Simulation summary

[r2SCAN] La4SnGe3 in Cm, -3% biaxial strain in the (010) plane, other dimensions held: computed energy band gap = 0.00 eV
[PBEsol] GeSi7 in I-42m, no. 121, +1% isotropic strain within the (001) plane: computed E_g^dir = 0.422 eV
[PBEsol] InPb in P4/mmm, no. 123: lowest optical-branch frequency at the BZ center (negative for an imaginary mode) = 54.05 cm^-1
[WC] Co4Rh in I4/m, no. 87, +1% isotropic strain within the (001) plane: magnetic moment per atom = 1.53 μ_B/atom
[HSE06] CaCuO2 in P4/mmm, +1% biaxial strain in the (100) plane: lowest optical-branch frequency at the BZ center (negative for an imaginary mode) = 147.6 cm^-1
[PBEsol] Zr3MnO in Pm-3m, no. 221, -2% axial strain in the [110] direction: lowest optical-branch frequency at the BZ center (negative for an imaginary mode) = 126.4 cm^-1
[PBEsol] MgHgO2 in R-3m: lowest optical-branch frequency at the BZ center (negative for an imaginary mode) = 128.5 cm^-1, relative permittivity ε_r (electronic contribution, averaged over directions) = 5.399, mean coefficient of linear thermal expansion at T = 300 K = 11.06 10⁻⁶/K, α_⊥c(300 K) = 14.73 10⁻⁶/K, linear expansion coefficient α_∥c at 300 K = 3.726 10⁻⁶/K, thermodynamic Grüneisen parameter γ_th at 300 K = 1.249
[PBEsol] HgN2 in C2/m, no. 12 (remark: without LO-TO splitting): highest-frequency Γ mode without LO–TO splitting = 2342 cm^-1